Crystal, Space group, System, Functional, Remark, Defect formation energy [eV]
Ru7IrO16, Immm, "neutral Ru vacancy, site 2a at 0 0 0, Ru-rich", r2SCAN meta-GGA, -, 3.66
tetradymite (Bi₂Te₂S), -, "point defect V_Bi⁰, μ_Bi at the Bi-rich limit", r²SCAN+rVV10, ends as Te on Bi's site beside a vacancy of Te, 2.33
α-zinc orthovanadate, -, "point defect v_O⁰, 8f site at (0, 0.25, 0.23), O-rich conditions", r2SCAN meta-GGA, -, 4.97
NaCuO, "I4/mmm, No. 139", "point defect V_Cu⁰, μ_Cu at the Cu-rich limit", r2SCAN meta-GGA, -, 1.53